DFT results

Q: What does our DFT code and PySCF (periodic CASCI) give for Cr³⁺-activated Rb2NaAlF6 under 1 GPa?
A: The E(²E) is 1.951 eV, the ⁴T_2 absorption is 1.883 eV and the emission photon energy is 1.495 eV.

Task: estimate the r2SCAN result for NaLi2 (space group #194).
Answer: density ρ 0.75 g/cm^3, energy relative to the most stable decomposition products 38 meV/atom, cohesive energy Ec 1.37 eV atom⁻¹ and Fermi-level density of states 0.43 per eV per atom

Task: estimate the PBEsol result for AlGaAs2 on GaAs at +0% strain, cation first.
Answer: barrier strain magnitude 0.132 %

Task: estimate the r2SCAN with spin-orbit coupling, ΔSCF result for Cs2LiScBr6 (space group #164) (ion: Bi3+).
Answer: Stokes shift of the Bi³⁺ emission 0.22 eV

Task: estimate the r2SCAN result for UCo2Ge2 (space group I4/mmm).
Answer: magnetic moment per atom 0.1 μB/atom

Task: estimate the DFT code (PBEsol) result for HfO2: monoclinic HfO2 with 1 Al and 1 N added, and 1 Hf and 2 O removed, in charge state −2, structure a57ea3.
Answer: E − E_start -0.31 eV

Q: What does r2SCAN+rVV10 give for a (130) slab of BeInF3 (space group #57) (remark: perhaps lowered by a distortion)?
A: The surface energy σ is 0.3 J/m².

Task: estimate the HSE06 result for KNbO2 (space group #194).
Answer: calculated energy gap 1.8 eV

Task: estimate the HSE06+D3 result for ZrSnS4 (space group #10).
Answer: cell volume per atom 22 Å3/atom

Task: estimate the VASP (PBEsol) result for silicon–germanium with 23% germanium content, grown at 700 °C and doped with zinc to 10^18.7 atoms/cm³.
Answer: decimal logarithm of the hole number density per cubic centimetre 18.38, log₁₀(compensating charge density/cm⁻³) 15.3 and dopant supersaturation 0.528 eV

Q: What does r2SCAN give for a (100) slab of ReOsIr2 (space group #51)?
A: The surface energy σ is 2.9 J/m².

Q: What does VASP (PBE, initial state) give for a surface composed of H3C–Si–Si–CH3 dimers?
A: The Si 2p core-level shift of the right atom is 0.07 eV.

Task: estimate the r2SCAN+rVV10 result for a (100) slab of barium digermanide (space group #191).
Answer: surface energy σ 0.5 J/m²

Task: estimate the band alignment (HSE06, as a correction to r2SCAN+rVV10) result for a (001) slab of Pb3(BO3)2 (space group #12).
Answer: minimum band offset relative to CdTe (HSE06) -0.05 eV, HSE06 CBO vs. CdTe at the lowest-energy facet 2.2 eV and hole barrier height Φh from CdTe (HSE06, most stable facet) -0.05 eV

Q: What does VASP (PBEsol with hybrid band edges) give for MoS2 containing 10^19 Nb atoms/cm³, grown at 700 °C and anion richness 0.1 (0 = anion-poor, 1 = anion-rich) (remark: an upper limit)?
A: The log₁₀(compensating charge density/cm⁻³) is 12.

Task: estimate the DFT code (PBEsol) result for GaN: GaN with 3 F added and 1 Ga removed, in charge state +1, structure 7b13c5.
Answer: E − E_start 1.64 eV